According to TASK, indium substituting for silicon near the interface of amorphous SiO2 on amorphous InGaZnO4 (0.9 Å into the amorphous SiO2 from interface 2, at a site bonded to 4 O) (remark: one site in one model; shallow levels aren't counted; includes a wider rearrangement of the stack) has a stable charge state q for any EF in the a-InGaZnO4 gap of -1 e.

According to HSE06, O vacancy in the vicinity of the a-InGaZnO4/a-Al2O3 interface (2.5 Å into the amorphous InGaZnO4 from interface 2) (remark: one site in one model; shallow levels aren't counted; the defect moves or rebonds away from this site; a lower state of another sort isn't counted; a lower structure may be missing) has a stable charge state q for any EF in the a-InGaZnO4 gap of 2 e.